Simulation summary

As measured, ZrN (Fm-3m) has a work function of 3.9 eV. Calculations on a (001)-oriented rock salt zirconium nitride surface in Fm-3m (t_film = 9.2 Å) with DFT (LDA) yield an E_vac − EF of 2.54 eV.
Calculations on Al1 Ga1 In1 O6 Sc1 in R3 with DFT-PBEsol yield an E_form of -2.54 eV per atom.
Calculations on the neutral point defect Cd_Te (site 2 of 3) in Cd1 Hg5 Te6 in P31m (36-atom host supercell, chemical potentials taken from the elemental phases) with DFT-PBE (remark: doubtful: it includes the strain energy of another functional's geometry) yield a formation energy E_f of 1.48 eV.
Calculations on the neutral point defect Li_i in LiNbO3-type lithium tantalate (40-atom host supercell, chemical potentials taken from the elemental phases) with DFT (LDA) (remark: doubtful: it includes the strain energy of another functional's geometry) yield a formation energy E_f of -0.70 eV.
With DFT-PBE, we obtain for a (001)-oriented Co2 Cu1 surface in P2/m (t_film = 12.3 Å) an E_vac − EF of 4.88 eV.
With DFT-PBE, we obtain for MoWO6 in P4mm an E_form of -2.04 eV per atom.
With DFT-r2SCAN, we obtain for a (11-20)-oriented Mn1 Ni1 Se1 Te1 surface in P3m1 (t_film = 3.9 Å) (remark: doubtful) a magnetic moment of 0.75 μB per atom.
Calculations on a two-dimensional (2D) nanosheet of Mo1 S2 Se2 W1 in Cm (2-layer) with PBE+D3(BJ) yield a mean NN distance of 2.444 Å, a thickness between the outermost atoms of 9.660 Å and a mean interlayer d-spacing of 6.266 Å.
With vdW-DF-cx, we obtain for the point defect Al_Hf (site 1 of 2) in Hf1 S1 Se1 in P3m1 (1 out of 8) (remark: doubtful) a net μ_spin per cell of 0.003 μB and a maximum spin magnetic moment on a single atom of 0.000 μB.
With DFT-PBEsol, we obtain for a (110)-oriented Ir1 Sn2 surface in Fm-3m (t_film = 11.2 Å) an E_vac − EF of 4.61 eV.
Calculations on a (100)-oriented Ga1 In1 P2 surface in Pmn2_1 (t_film = 8.0 Å) with DFT-PBEsol yield an ionization potential (IP) of 5.46 eV.
With DFT-PBE, we obtain for Hf1 Ni3 Sn3 Ti1 Zr1 in Cm an avg. distance from Zr to its 4 NNs of 2.652 Å and an avg. distance from Ti to its 4 NNs of 2.602 Å.